{"formula": "Ga replacing Al near the interface of an amorphous Al2O3 layer on amorphous InGa3Zn2O8", "case": "1.8 Å into the amorphous Al2O3 from interface 1, at a site bonded to 4 O", "xc": "TASK", "remark": "one site in one model; shallow levels aren't counted", "stable charge state across the a-InGa3Zn2O8 band gap [e]": 0.00}